| formula | functional | shortest bond from adsorbate Ir to surface Ir [Å] | shortest bond from adsorbate O to surface Ir [Å] | Ir-O bond length within the adsorbate [Å] |
|---|---|---|---|---|
| IrO2 adsorbed on Ir(100) | rev-vdW-DF2 | 2.60 | 1.96 | 1.87 |